DFT (PBEsol) predicts that the band of the rock of CH3 bonded to Si (the highest in wavenumber of 3 such; 2 modes per cell) at the reacting site before the step O-H* + O-SiMe2(NMe2)* → (O)2SiMe2* + HNMe2 (earlier: SiMe2(NMe2)2 binds at O-H and loses NMe2 as HNMe2) on a-InGaZnO4 with 6.9 surface OH sites per nm² (1.2 nm² per periodic cell) (remark: not checked against measurements; one small patch, and a learned potential made the glass) has an infrared intensity per cell for polarization perpendicular to the surface of 1.9 km/mol.
DFT (PBEsol) gives the band of the rock of NH2 bonded to Mo (one mode per cell) at the reacting site after the step N-MoF5* + NH3 → N-MoF4(NH2)* + HF (earlier: MoF6 binds at N-H and loses F as HF; one surface proton had also moved) on β-Si3N4(0001) with 6.0 NH2 and 6.0 NH per nm² (1.5 nm² cell) (remark: not checked against measurements; the product may have lower forms) an infrared intensity per cell for polarization perpendicular to the surface of 38 km/mol.
r2SCAN+rVV10 predicts that the band of the O-H stretch of hydrogen-bonded OH bonded to Si (the lower in wavenumber of 2 such; one mode per cell) at the reacting site after the step Al-O-H* + Hf(NMe2)4 → Al-O-Hf(NMe2)3* + HNMe2 (earlier: AlMe3 monomer binds at O-H and loses Me as CH4, then H2O replaces the grafted group's Me with OH, releasing CH4 (twice)) on (101) surface of α-cristobalite SiO2 with 4.9 Q³ silanols/nm² (1.6 nm² per periodic cell) (remark: not checked against measurements; the product may have lower forms) has an infrared intensity per cell for polarization perpendicular to the surface of 1400 km/mol.
rev-vdW-DF2 gives the band of the bend of OH bonded to two Al (mixed with the Al-O stretch of O bonded to two Al and Zn; the 3rd highest in wavenumber of 4 such; 4 modes per cell) at the reacting site after the step O-SiMe3* + ZnEt2 → O-ZnEt* + SiMe3Et (earlier: SiMe3(NMe2) binds at O-H and loses NMe2 as HNMe2) on (0001)-oriented α-Al2O3 with a hydroxylated surface (15.3 bridging OH sites/nm²) (1.4 nm² per periodic cell) (remark: not checked against measurements; the product may have lower forms; less sure, as it couples to atoms that were held) an infrared intensity per cell for polarization perpendicular to the surface of 53 km/mol.
DFT (PBEsol) predicts that the band of the symmetric stretch of H bonded to Ge and Si (one mode per cell) at the reacting site after the step Ge2H6(g) → Ge2H5* + H* (at the two atoms of one dimer (bare Si and bare Ge)) on clean (2 × 1) Si(001) surface (2.4 nm² per periodic cell) (remark: not checked against measurements; the product may have lower forms; rough, from few k-points) has an infrared band strength per cell, summed over the two in-plane axes of 56 km/mol.
r2SCAN+rVV10 gives the band of the Ti-O stretch of O bonded to Hf and Ti (mixed with the bend of OH bonded to two Hf; one mode per cell) at the reacting site after the step O-H* + TiCl4 → O-TiCl3* + HCl on hydroxylated monoclinic HfO2(-111) with terminal and bridging OH densities of 2.3 and 2.3 nm⁻² respectively (1.3 nm² per periodic cell) (remark: not checked against measurements; the product may have lower forms) an infrared intensity per cell for polarization perpendicular to the surface of 97 km/mol.
r2SCAN+rVV10 predicts that the band of the symmetric C-H stretch of CH3 bonded to Si (3 modes per cell) at the reacting site after the step O-H* + SiMe3(NMe2) → O-SiMe3* + HNMe2 on Si0.5Ge0.5(100), with OH on each dimer's Si and H on its Ge, on alternate sides of the row (1.2 nm² cell) (remark: not checked against measurements; one random arrangement of the alloy; the product may have lower forms) has an infrared intensity per cell for polarization perpendicular to the surface of 3.3 km/mol.
r2SCAN+rVV10 predicts that the band of the bend of CH bonded to two C and two Mo (mixed with the C-C stretch of CH bonded to two C and two Mo; the 6th highest in wavenumber of 7 such; 4 modes per cell) at the reacting site before the step C5H5* → C5H4* + H* (earlier: Cp is adsorbed alone) on Mo(110) (clean) (1.1 nm² per periodic cell) (remark: not checked against measurements) has an infrared intensity per cell for polarization perpendicular to the surface of 1.6 km/mol.
rev-vdW-DF2 predicts that the band of the skeletal bend at CH bonded to two C and Ru (mixed with the antisymmetric Ru-C stretch of CH bonded to two C and Ru; the lower in wavenumber of 2 such; 2 modes per cell) at the reacting site after the step RuCp2 → Ru(C5H5)* + C5H5* on Rh(111) (clean) (1.0 nm² per periodic cell) (remark: not checked against measurements; the product may have lower forms) has an infrared intensity per cell for polarization perpendicular to the surface of 0.0 km/mol.